Computed values

compound  case  theory  remark  harmonic vibrational frequency [cm⁻¹]
SiO2(101) (α-cristobalite, 4.9 single silanols/nm²)  band of the O-H stretch of weakly hydrogen-bonded OH bonded to Hf and Si (one mode per cell) at the reacting site after the step O-HfCl3* + H → O-HfCl2* + HCl (earlier: HfCl4 binds at O-H and loses Cl as HCl), cell area 1.6 nm²  PBEsol  such values missed their lab check in r2SCAN+rVV10; the product may have lower forms  3362